DFT results

Formula	Space group	System	Theory	Remark	Result
Au3Cu2 (001)	C2/m, #12	4.5 Å slab	DFT (PBEsol)	doubtful: the k-mesh, or the interpolation on it, may be too coarse	work function φ 4.80 eV
YCu3O4	Pm-3n, #223	neutral yttrium vacancy, supercell of 32 atoms	DFT-LDA	-	near-Fermi-level density of states (DOS, window half-width ≈ 0.4 eV) 0.443 states/eV per atom
orthorhombic LuAlO3 (001)	-	7.6 Å slab	DFT (PBEsol)	-	γ_surf 1.79 J/m2
chalcopyrite AgGaSe2	I-42d, #122	molybdenum incorporated on the gallium sublattice, 1 of 10 replaced	r2SCAN meta-GGA	-	length of lattice vector a 6.004 angstrom; lattice parameter c 11.09 angstrom; average nearest-neighbor distance at the 4-coordinate dopant site 2.434 angstrom; change in average atomic volume 0.488 %
ScPt2Zn3	P6/mmm, #191	hafnium incorporated on the scandium sublattice, 1 of 6 replaced	HSE06 hybrid DFT	-	near-Fermi-level density of states (DOS, window half-width ≈ 0.4 eV) 0.398 states/eV per atom
Sc3Ru2Co	-	(110) surface slab, around 9 Å thick, {110} surface in the parent cubic setting, substitutional Ni on the outermost Co sites	r2SCAN meta-GGA	-	near-Fermi-level density of states (DOS, window half-width ≈ 0.2 eV) 0.825 states/eV per atom
SrLaGa2	P-1	Ge substituting for Ga (8-fold site), 1 in 16	HSE06 hybrid DFT	-	near-Fermi-level density of states (DOS, window half-width ≈ 0.4 eV) 0.502 states/eV per atom
monoclinic Sr2SiO4	-	copper incorporated on the silicon sublattice, 1 of 4 replaced	r2SCAN meta-GGA	-	ΔE_sub 9.98 eV
MgAg2GeO4 (100)	I-4, #82	5.0 Å slab	HSE06 hybrid DFT	-	valence band maximum below the vacuum level 6.49 eV
In8P3As4Sb	R3m, #160	-	DFT-LDA	-	calculated energy gap between occupied and unoccupied states 0.000 eV
Mg3Y3CuGe2	P-62m, #189	neutral yttrium vacancy, 27 atoms per supercell, pure elements as reference	DFT-LDA	doubtful: it includes the strain energy of another functional's geometry	defect formation enthalpy ΔH_f 3.19 eV
La2Zn6Ge3	P-62m, #189	indium incorporated on the zinc sublattice (7-fold site), 1 of 18 replaced	DFT-LDA	-	near-Fermi-level density of states (DOS, window half-width ≈ 0.4 eV) 0.227 states/eV per atom